DFT results

Calculations on a surface Ti atom (bonded to 5 N, and to O of the adsorbate; 0.1 Å above the adsorbate-free surface's top heavy atom; one of 2 alike) beside intact adsorbed O3 on bare TiN(100) (coverage 0.86 per nm²) with PBEsol ΔSCF on r2SCAN+rVV10 geometries (remark: its lab check passed, but had no case like this; at best metastable, as a reacted form is lower) yield a core-level Ti 2p3/2 binding-energy shift (relative to the substrate's own line) of 0.38 eV.

Calculations on a surface Ti atom (bonded to 8 Si, and to 2 C of the adsorbate; level with the adsorbate-free surface's top heavy atom) beside intact adsorbed thiophene on bare C54-phase TiSi₂(001) (θ = 0.64 nm⁻²) with PBEsol ΔSCF on r2SCAN+rVV10 geometries (remark: its lab check passed, but had no case like this; the thin slab distorts; the surface is metastable, as it has a lower form) yield a core-level Ti 2p3/2 binding-energy shift (relative to the substrate's own line) of 0.42 eV.